Computed values

Be12Pd [I4/mmm, #139], neutral V_Pd defect, Be-rich limit, 52-atom supercell
functional: SevenNet-0 (machine-learned potential)
ΔE_f: 0.9 eV

Sc3Ir2In3 [P-62m, #189], neutral V_In defect, 24-atom simulation cell, with respect to the elemental phases
functional: r2SCAN
ΔE_f: 1.9 eV

TaW4N5 [P-6m2], neutral Ta vacancy, 40-atom cell, from the pure elements
functional: HSE06
remark: doubtful: it includes the strain energy of another functional's geometry
ΔE_f: 0.5 eV

Ti3Ta2NbRu6 [P-3m1, #164], neutral Ta_Ru defect (next to 4 Ta and 4 Ti), 36-atom simulation cell, with respect to the elemental phases
functional: OFR2
remark: doubtful: it includes the strain energy of another functional's geometry
ΔE_f: 0.2 eV

ordered YSc0.5Al0.5N2 [I-4, #82], neutral V_Al defect, 40-atom simulation cell, with respect to the elemental phases
functional: LDA
remark: doubtful: it includes the strain energy of another functional's geometry
ΔE_f: 9.2 eV

Ba3YHf2O9 [P-3m1, #164], neutral V_Ba defect (site 1 of 2), 30-atom simulation cell, with respect to the elemental phases
functional: PET-OMAD-S (machine-learned potential)
ΔE_f: 9.1 eV

Sn2Pt3S2Se8 [P3m1, #156], neutral Se_i defect, 45-atom simulation cell, with respect to the elemental phases
functional: MS1
remark: doubtful: it includes the strain energy of another functional's geometry
ΔE_f: 1.9 eV

Ti4GeC2P [P-6m2, #187], neutral V_Ti defect (site 2 of 2), 32-atom simulation cell, with respect to the elemental phases
functional: HSE06
remark: doubtful: it includes the strain energy of another functional's geometry
ΔE_f: 5.4 eV

Ca6FeN5 [P63/mcm, #193], neutral Fe_Ca defect, 24-atom simulation cell, with respect to the elemental phases
functional: r2SCAN
ΔE_f: 2.2 eV

Rb2CaCl2I2 [I4/mmm, #139], neutral Rb_i defect, 35-atom simulation cell, with respect to the elemental phases
functional: r2SCAN
ΔE_f: 1.8 eV

Ba3FeO4 [R-3c, #167], neutral Ar_i defect, 32-atom simulation cell, with respect to the elemental phases
functional: r2SCAN+rVV10
ΔE_f: 3.5 eV

Ca2NbPt3Ge4 [P-4m2, #115], neutral Pt_Ge defect (site 2 of 3), 30-atom simulation cell, with respect to the elemental phases
functional: optB88-vdW
remark: doubtful: it includes the strain energy of another functional's geometry
ΔE_f: 0.3 eV

Nb5Pt3O [P63/mcm, #193], neutral V_O defect, 36-atom simulation cell, with respect to the elemental phases
functional: BLYP
remark: doubtful: it includes the strain energy of another functional's geometry
ΔE_f: 4.0 eV

Au8Ge [I4/mmm, #139], neutral Ge_Au defect (next to 10 Au and 2 Ge), Ge-rich limit, 27-atom supercell
functional: LDA
remark: doubtful: it includes the strain energy of another functional's geometry
ΔE_f: 0.3 eV

ordered Mg0.5Cd0.5S [R3m, #160], neutral V_Cd defect (site 1 of 2), 32-atom simulation cell, with respect to the elemental phases
functional: PBEsol
remark: doubtful
ΔE_f: 4.2 eV

K2AuAsS4 [P21/m, #11], neutral S_Au defect, 32-atom simulation cell, with respect to the elemental phases
functional: PET-OMat-S+D3(BJ) (machine-learned potential)
ΔE_f: 1.0 eV